Q: What does r²SCAN ΔSCF on r²SCAN+rVV10 geometries give for an O atom (in H2IO3Si; bonded to 2 O) of the adsorbed product of the step O-SiH2I* + O3 → O-SiHI(OOOH)* (earlier: SiH2I2 binds at O-H and loses I as HI) on silanol-terminated SiO2 (α-cristobalite, (101) face) with 4.9 single ≡Si–OH sites per nm² (surface concentration Γ = 0.61 nm⁻²) (remark: its lab check passed, but had no case like this; the product may have lower forms)?
A: The ΔBE_initial(O 1s) vs. substrate peak is 3.45 eV.